First-principles data

Formula; Space group; Functional; Remark; Formation energy [eV per atom]
WAlN; P4/nmm, no. 129; r²SCAN; doubtful: it includes the strain energy of another functional's geometry; -0.1